First-principles data

aqueous reaction with reactants H2O2 and GeCl3(OGeH3) and products GeCl3(OOH) and GeH3(OH), 1 M undissociated species in pure water, implicit solvent only
functional: ωB97M-V/C-PCM//B3LYP-D4
remark: checked against only a few measurements
free energy of reaction ΔG_r (T = 25 °C): 28.5 kJ/mol

the aqueous reaction HF + GeH(OH)(GeH3)2 → H2O + GeHF(GeH3)2, undissociated molecules at 1 mol/L in pure water, no explicit solvent
functional: DLPNO-CCSD(T)/CBS//B3LYP-D4 plus ωB97M-V/SMD solvation
remark: checked against only a few measurements; the continuum hydrates HF too weakly
free energy of reaction ΔG_r (T = 25 °C): -28.6 kJ/mol